Calculated properties

DD-r2SCAN gives an Al-on-Hf substitution adjacent to an Al-on-Hf substitution in monoclinic hafnium oxide in P21/c, No. 14 (overall spin moment 1 μB when the defect charge is +1, 0 μB when it is 0) (remark: the same atoms are lower as another defect) a ΔQ (+1/0) of 3.59 amu^½ Å and a largest single-atom relaxation between charge states +1 and 0 of 0.14 Å.
r2SCAN+rVV10 with PBEsol's Born charges and ε∞ predicts that rutile-phase TiO2 containing 1 Sb in place of Ti and 1 N in place of O per 16 formula units (lowest-energy supercell configuration found, free of stress, orthorhombic Fmm2, undistorted rutile cell axes a ≤ b, single domain at 0 K, clamped cell) (remark: this method missed its lab check; functionals disagree on whether it's polar; the cell is polar, so this may be a frozen ferroelectric's response; undoped rutile TiO2 comes out much too soft) has an effective dielectric constant along the c axis over a ±1 MV/cm field range of 259, an induced polarisation along the c axis at 1 MV/cm of 22.87 μC/cm2 and a volumetric capacitive energy density at 1 MV cm⁻¹ along c of 8.31 J/cm³.
harmonic transition-state theory on rev-vdW-DF2 gives the reaction Pt(CH2CHCH2)2* → Pt(CH2CHCH2)* + CH2CHCH2* on Si-terminated PtSi(011) (axes b < a < c) precovered with 3.8 CH2CHCH2 per nm² (slab area 1.58 × 10⁻¹⁴ cm² per cell) (remark: this method missed its lab check on clean surfaces' barriers; the layer rearranges into a higher form than its reference, and a lower one may exist; no saddle, and the path may rise further; may be too fast, as any rise to the separated fragments isn't counted) a lg(k_fwd/s⁻¹) at 200 °C of 8.8, a lg(k_fwd/s⁻¹) at 300 °C of 9.7 and a lg(k_fwd/s⁻¹) at 400 °C of 10.2.
G0W0@ωB97X-D3(BJ)//ωB97X-D3(BJ) predicts that gaseous IrO2Cl2 (name: dichlorodioxoiridium) (remark: not checked against measurements) has an ionisation energy of occupied level 13, counted from the highest, degenerate levels grouped of 15.7 eV, an ionisation energy of occupied level 14, counted from the highest, degenerate levels grouped of 15.7 eV, an ionisation energy of occupied level 15, counted from the highest, degenerate levels grouped of 15.9 eV, an ionisation energy of occupied level 16, counted from the highest, degenerate levels grouped of 16.7 eV, an ionisation energy of occupied level 17, counted from the highest, degenerate levels grouped of 16.9 eV and an ionisation energy of occupied level 18, counted from the highest, degenerate levels grouped of 25.9 eV.
DD-PBE0 on HSE06 geometries gives a missing O atom adjacent to an Al-on-Si substitution in zirconium silicate (ZrSiO4) in I41/amd, No. 141 (charge +2, spin 1/2, about C1 symmetry, nucleus: O with 1 Si at 1.62 Å and 2 Zr at 2.18 to 2.28 Å, 2.45 Å from the atom with the most spin) (remark: the sign means little, as η is near 1) an e²qQ/h for ¹⁷O of -2.69 MHz.
harmonic transition-state theory on rev-vdW-DF2 predicts that the reaction Rh(acac)(cod)* + O* → Rh(cyclo[CH2CH2CHCHCH2CHCHCH])(acac)* + OH* on Rh(211) (acac: acetylacetonate, cod: 1,5-cyclooctadiene) (remark: this method missed its lab check on barriers; the barrier may be far too high, as the path may not begin at the reactant's lowest pose) has a log10 of the forward rate constant in s⁻¹ at 200 °C, per site at unit coverages of -2.5, a log10 of the forward rate constant in s⁻¹ at 300 °C, per site at unit coverages of 0.3 and a log10 of the forward rate constant in s⁻¹ at 400 °C, per site at unit coverages of 2.2.
rev-vdW-DF2 predicts that AbA-BcB-AbA-stacked 3-layer MoSe2 (site letters run upward through the stack, cations lowercase and anions uppercase) (remark: not checked against measurements; sensitive to the choice of valence shells) has a layer-layer binding energy per vdW interface of 22.58 meV/Å².
rev-vdW-DF2 gives the reaction MoF4* → MoF3* + F* on Si-terminated Mo3Si(110) precovered with 17.7 Si per nm² (1.35 nm² cell) (remark: this method missed its lab check on clean surfaces' barriers; an adsorbed state may be short-lived; the surface itself rearranges; the search may have missed a lower arrangement of the layer; no saddle, as the path falls straight to the products; the top lies below the separated reactants or products) a maximum of the proposed path's energy profile (separately adsorbed products set to zero) of 1.37 eV.
RPBE ΔSCF on r2SCAN+rVV10 geometries predicts that an O atom (in C11H10Co2O5; bonded to C, and to 3 Mo of the surface) of the adsorbed product of the step CCTBA → CO* + C11H10Co2O5* (CCTBA dissociates at its Co-C bond) on bare Mo(110) (coverage 0.89 per nm²) (remark: its lab check passed, but had no case like this; the product may have lower forms) has an O 1s binding energy (referenced to the Fermi level, calibrated to one measured line) of 531.89 eV.
HSE06 on r2SCAN+rVV10 geometries gives HfS2:N (space group P-3m1) with N substituting 5.56% of S, [N_S] = 1.7×10²¹ cm⁻³ (layered bulk, neutral dopants in a periodic supercell, undoped r2SCAN+rVV10 lattice parameters, without SOC) (remark: this method missed its lab check) a rigid-band m*_opt of the dopant-free host at matched hole concentration of 0.817 m₀ and an unscreened plasmon energy of the undoped host at matched hole density in the rigid-band approximation (RBA) of 1.67 eV.
PBEsol at r2SCAN's lattice predicts that P on Si's site next to a vacancy of Si in 4H-SiC in P63mc (4H polytype, charge -3, Cs symmetry, local vibrational mode: the 3rd highest of 3 found about its light atoms, mostly of atoms other than the defect's P, in a phonon gap) (remark: its lab check passed, but had no case like this; the defect has a further local mode, which wasn't calculated) has a harm. freq. of 686 1/cm.
G0W0@ωB97X-D3(BJ)//ωB97X-D3(BJ) predicts that gaseous GeCl2(NH2)2 (name: diaminodichlorogermane) (remark: not checked against measurements) has an ionisation energy of occupied level 11, counted from the highest, degenerate levels grouped of 24.7 eV, an ionisation energy of occupied level 12, counted from the highest, degenerate levels grouped of 25.3 eV, an ionisation energy of occupied level 13, counted from the highest, degenerate levels grouped of 27.1 eV and an ionisation energy of occupied level 14, counted from the highest, degenerate levels grouped of 27.7 eV.
r2SCAN on HSE06 geometries gives a S-on-N substitution adjacent to a Cd-on-Ga substitution in gallium nitride (GaN) (charge +1, spin 1/2, about C1 symmetry, nucleus: Ga with 4 N at 1.93 to 1.95 Å, 1.95 Å from the atom with the most spin, the higher in isotropic coupling's size of 2 such) (remark: the isotropic part lacks core polarization; in a test radical the isotropic part was over 25% off the all-electron value) an isotropic hyperfine parameter a(⁶⁹Ga) of -62.5 MHz and a ⁶⁹Ga anisotropic hyperfine parameter b (A∥ = a + 2b) of 1.84 MHz.
PBEsol on rescaled r2SCAN geometries gives a free-standing 3.92 nm thick (0001) film of Ta2N in P-3m1 (24 atomic layers, both faces Ta-terminated and cut 1.26 Å above the next N layer) (remark: not checked against measurements) an energy per atom relative to the bulk crystal at 0 K of 0.135 eV atom⁻¹ and an excess energy per unit nominal surface area at 0 K of 3.20 J m-2.
LAK on r2SCAN geometries gives a Ga atom (bonded to 5 O; 3.80 Å from the defect) at an O vacancy with one H 2.9 Å away (charge -1; as H on metal; the missing O was bonded to 1 In, 1 Ga and 2 Zn; the metals nearest to the vacant site are Ga at 1.7 Å, In at 1.9 Å, Zn at 2.2 Å, Zn at 2.3 Å and In at 3.6 Å) in amorphous phase of In-Ga-Zn-O with 3:2:1 cation stoichiometry (remark: such values missed their lab check; a learned potential made the glass; it may ionize in a larger cell; metals trap two of the electrons, and in HSE06 such forms are almost never as stable as charge +1) a gallium-71 quadrupolar coupling C_Q of 10.5 MHz.
HSE06 on r2SCAN+rVV10 geometries gives polar orthorhombic (Pca21) Hf0.5Zr0.5O2 with Ca on 6.25% of the cation sites and compensating vacancies on 3.12% of the O sites ((111) film at 0% biaxial strain, one quasi-random Hf15Zr15Ca2O62 cell, uniform polarization reversal with the polar and spacer layers swapping roles) (remark: not checked against measurements) an activation barrier for ferroelectric switching of 53.5 meV per formula unit.
r2SCAN on HSE06 geometries gives a Na-on-Al substitution in aluminum nitride (AlN) (charge 0, spin 1, about Cs symmetry, nucleus: N with 4 Al at 1.87 to 1.90 Å, 2.85 Å from the atom with the most spin, mean of 2 alike) a quadrupolar coupling constant C_Q for nitrogen-14 of -0.09 MHz and a net unpaired spin inside the atomic Voronoi polyhedron of 0.055 electrons.
rev-vdW-DF2//r2SCAN+rVV10 gives the reaction O-Sn(OMe)3* + H2O → O-Sn(OH)(OMe)2* + MeOH (co-reactant's ligand exchange; following O-H* + Sn(OMe)4 → O-Sn(OMe)3* + MeOH; the grafted Sn is bonded to two O of the surface) on OH-covered bixbyite In2O3(111), bridging OH site density 3.4 per nm² (slab model with a 1.78 nm² lateral cell) (remark: not checked against measurements) an adsorption energy prior to reaction, negative for binding of -1.15 eV, an overall reaction energy, from separated reactants to separated products of 0.10 eV, an E_rxn at the most stable site found (separated products vs. separated reactants) of 0.02 eV, a pre-desorption reaction energy, from separated reactants to adsorbed products of -0.37 eV and a desorption energy of the gas-phase product of 0.47 eV.
ωB97X-D3(BJ) gives gaseous Cu(P(CH3)3)(NH2NH) a molecular dipole moment of 5.61 D.
r²SCAN predicts that Zn at the coincidence interface of Mo(110) with TiN(001) (one solute atom per 0.84 nm², matched at 12:10 surface cells, rotated by 26.2°, TiN strained by -1.9% and -4.1%) (remark: this method missed its lab check; an idealized interface, with no sites tried inside the TiN; the fracture surfaces are metastable) has a ΔW_sep per solute atom (Rice-Wang), solute on the Mo fracture surface, negative for embrittlement of -1.65 eV and a solute-induced change in work of separation, with the solute on the Mo side after fracture of -0.31 J m-2.
HSE06 on r2SCAN geometries gives an O atom (bonded to 3 Ga; 2.98 Å from the defect) at interstitial H (charge +1; as a hydroxyl; nearest metals Ga at 2.6 Å, Ga at 2.6 Å, Ga at 2.7 Å, Ga at 3.1 Å and In at 3.3 Å) in amorphous indium gallium oxide with an atomic In:Ga ratio of 1:2 (remark: such values missed their lab check; a learned potential made the glass; includes a lasting rearrangement of the glass) a ¹⁷O quadrupole coupling constant (C_Q) of 6.25 MHz.
PBEsol predicts that N solute at the CSL-matched Mo(110)‖Ti(0001) interface (areal solute density 1/1.05 nm⁻², commensurate 15:14 surface cells, θ = 0.4°, ε(Ti) = 1.4%, -0.6%) (remark: the same calculation in r2SCAN missed its lab check; an idealized interface, with no sites tried inside the Ti; the partner has distorted) has a ΔW_sep per solute atom (Rice-Wang), solute on the Ti fracture surface, negative for embrittlement of 0.20 eV.
harmonic transition-state theory on optB88-vdW//rev-vdW-DF2 predicts that *CH2CHC → *CHCHC + *H over Ir(100) (remark: the same calculation in rev-vdW-DF2 missed its lab check on barriers) has a lg(k_fwd/s⁻¹) at 200 °C of 7.7, a lg(k_fwd/s⁻¹) at 300 °C of 8.6, a lg(k_fwd/s⁻¹) at 400 °C of 9.3 and a log10 of the reverse rate coefficient in s⁻¹ per surface site at 300 °C, for unit coverages of the reacting species of 6.5.
r2SCAN-D4/SMD//B3LYP-D4 predicts that B–O bond cleavage in B(OH)2-OSi(OH)3 (a borosilicate glass cluster model) by HF2⁻ in aqueous solution (1 M etchant, 4 more waters treated explicitly, associative channel) (remark: this method missed its lab check; the change with temperature is unreliable) has a log10 of the reaction rate per bond in 1/s from the Eyring equation at 80 °C with 1 M etchant of 7.6.
rev-vdW-DF2 predicts that SiH4 adsorbed on Ni/Si-terminated NiSi(111) precovered with 1.9 (EtCp) per nm² (1.54 nm² cell) (remark: this method missed its lab check on clean surfaces; an adsorbed state may be short-lived; the clean surface's cell may differ in width) has a change in adsorbate binding energy from the clean surface (positive = weakened, negative = strengthened) of -0.03 eV.
PBE0-D3(BJ)/SMD//B3LYP-D4 predicts that the aqueous reaction in which HF breaks the Ge-Ge bond of the Ge model cluster Ge(GeH3)(OH)F-GeH3 (1 M etchant, 3 more waters treated explicitly, associative channel) (remark: this method missed its lab check; in ωB97M-V/SMD it lies below a neighboring minimum, so is no barrier from that side) has a ΔG‡(TS1) vs. separated reactants (Ge–F formation + H transfer, 25 °C) of 30.5 kJ mol⁻¹ and a relative Gibbs energy of the third transition state (hydrogen transfer, 25 °C, separated reactants = 0) of 123.5 kJ mol⁻¹.
HSE06 predicts that an O atom (bonded to 1 H at 0.98 Å, 1 Zn at 1.95 Å and 1 Hf at 2.15 Å; bonded to the added H; 0.2 Å into the amorphous HfO2 from the interface) at an O vacancy with added H (charge +3; 1.0 Å into the amorphous HfO2 from the interface) in a stack of amorphous HfO2/amorphous InGaZn4O7 heterostructure (remark: one small model of the interface; includes a wider rearrangement of the stack; atoms move off their sites; the passivant doesn't stay bonded at the defect) has a ground-state IAO charge of O of -0.92 e.
PBE0-D3(BJ)//ωB97X-D3(BJ) gives the gas-phase ion-pair formation e⁻ + NbF4(OtBu) → NbF3(OtBu)⁺ + F⁻ + e⁻ (remark: not checked against measurements) a thermochemical threshold at 0 K of 8.77 eV.
PBE0-D3(BJ) on r2SCAN+rVV10 geometries predicts that the reaction Al-O + H2O → Al-OH + H-O of one molecule with one Al-O bond in amorphous LaAlO3 (at one 1.78 Å bond picked as typical, with the attacked Al bonded to 4 O, and the leaving O to 2 Al and 1 La at angles of 114° and 122° to the bond) (remark: the same calculation in r2SCAN+rVV10 missed its lab check on reaction energies; a learned potential made the glass; other bonds change too; the search is unsure in glasses with a metal) has an energy of the product minus that of the free molecule plus the empty glass of 0.08 eV.
r²SCAN predicts that a Mn-on-N substitution in tantalum nitride (TaN) in P-62m, No. 189 has a net Bader charge of manganese of -0.65 e, a Mn site moment, m(Mn) of 0 Bohr magnetons, a relaxation volume of 10.1 Å³, a d_min(Mn-Ta) of 2.11 Å and a d_min(Mn-N) of 2.13 Å.
DD-PBE0 on HSE06 geometries gives Fe on Ga's site next to Zn on Ga's site in β-Ga2O3 in C2/m (charge +1, spin 3/2, on the Ga site with 4 O at a mean 1.84 Å and the Ga site with 6 O at a mean 2.00 Å, about C1 symmetry, nucleus: Fe with 6 O at 1.72 to 2.00 Å, part of the defect and with the most spin) (remark: transition-metal guests' couplings missed their lab check; the ground state is unsure; the orbital term is left out, and may be large) an isotropic ⁵⁷Fe hyperfine coupling constant A_iso of -14.0 MHz and an anisotropic ⁵⁷Fe hyperfine coupling constant b (A∥ = a + 2b) of 1.15 MHz.
binary-encounter-Bethe (BEB) theory on G0W0 levels//ωB97X-D3(BJ) predicts that gaseous RuCpH(CO)2 (name: dicarbonyl(cyclopentadienyl)hydridoruthenium) (remark: not checked against measurements) has a total electron ionization cross section at 10 eV of 0.470 Å², a total electron ionization cross section at 12 eV of 1.70 Å², a total electron ionization cross section at 15 eV of 3.88 Å², a total electron ionization cross section at 20 eV of 8.76 Å², a total electron ionization cross section at 30 eV of 16.1 Å² and a total electron ionization cross section at 50 eV of 22.4 Å².